With GW (G₀W₀@PBE), we obtain for 2H-gallium monosulfide (+3% equibiaxial strain in (0001)) a theoretical E_g of 1.97 eV. Experiment gives unstrained GaS (P63/mmc) a band gap of 2.5 eV.
Calculations on β-germanium(IV) nitride [P6_3/m] (+1.5% [1-100] uniaxial strain, lateral dimensions fixed) with DFT-PBEsol yield a theoretical E_g of 1.94 eV.
Calculations on ordered Ga0.875Al0.125As [P-4m2] with HSE06@PBE yield a theoretical E_g of 1.39 eV.
With PBE0@PBE, we obtain for a sheet of SnPtSe4 (uniaxially strained in-plane by +1.2%, normal to a shortest lattice vector) a theoretical E_g of 2.13 eV.
Calculations on Li2CdSiO4 [C222_1] (+0.5% uniaxial strain parallel to [001]) with HSE06@PBE yield a theoretical E_g of 4.43 eV.
Calculations on Ru2CoNiAl4 [R-3m] (+3.6% uniaxial strain parallel to [0001]) with MS2 yield a theoretical E_g of 0.00 eV.
Calculations on NbVN2 [P4/mmm] with DFT-PBEsol yield a theoretical E_g of 0.00 eV.
With AM05, we obtain for TiTaSiGe [Pmmm] (-3% equibiaxial strain in (001)) a theoretical E_g of 0.00 eV.
Calculations on NbMo3Se8 [Pmm2] (+3% [001] uniaxial strain, lateral dimensions fixed) with PW91 yield a theoretical E_g of 0.00 eV.
With DFT-PBE, we obtain for BaAl2ZrO6 [P4/mmm] (in the unit cell of BaAl2TiO6) a theoretical E_g of 1.71 eV.
With GFN1-xTB (tight binding), we obtain for GeSi2 [Cm] a theoretical E_g of 0.28 eV.
With DFT-HSE06, we obtain for W2MoSi6 [C222] (+4.5% uniaxial strain parallel to [100]) a theoretical E_g of 0.32 eV.
Calculations on chalcopyrite silver indium diselenide (+1% equibiaxial strain in (001)) with DFT-PBE yield a theoretical E_g of 0.00 eV. When unstrained AgInSe2 (I-42d) is measured, the band gap is 1.2 eV.
With PBE+D3(BJ), we obtain for ordered InTe0.25Se0.625S0.125 [Pm] a theoretical E_g of 0.28 eV.
With RPBE, we obtain for ordered Ge0.5Si2.5N4 [Pm] (+2.4% equibiaxial strain in (010)) a theoretical E_g of 3.77 eV.
Calculations on SnZnO2 [P4mm] with DFT (LDA) yield a theoretical E_g of 1.42 eV.
With DFT-r2SCAN, we obtain for titanium mononitride [P6_3/mmc] (in the unit cell of ZrN) a theoretical E_g of 0.00 eV. In experiments on unstrained TiN (rock-salt (B1), Fm-3m), the band gap is 0 eV (a metal, no gap).
With DFT (LDA), we obtain for In5N2As3 [C2] a theoretical E_g of 0.00 eV.
With GW (G₀W₀@PBE), we obtain for HfO2 [Pca21] a theoretical E_g of 6.02 eV. Experiment gives HfO2 (phase not stated) a band gap of 5.93 eV.
With PBEsol0, we obtain for cubic perovskite rubidium lead triiodide (in the unit cell of CsPbI3) a theoretical E_g of 2.49 eV.
Calculations on ordered Hg0.5Zn0.5S0.5Te0.5 [Pmm2] (+1.6% biaxial strain parallel to (001), zero out-of-plane strain) with AM05 yield a theoretical E_g of 0.00 eV.
Calculations on ordered MgS0.25Se0.25Te0.5 [P-42m] (-0.5% equibiaxial strain in (001)) with HSE06@PBE yield a theoretical E_g of 2.51 eV.
With PBE+D3(BJ), we obtain for PSe [P-3m1] (+2.25% uniaxial strain along [11-20], other dimensions held) a theoretical E_g of 0.00 eV.
Calculations on PdSi [Fm-3m] with DFT (LDA) yield a theoretical E_g of 0.00 eV. As measured, PdSi (B31, Pnma) has a band gap of 0 eV (a metal, no gap).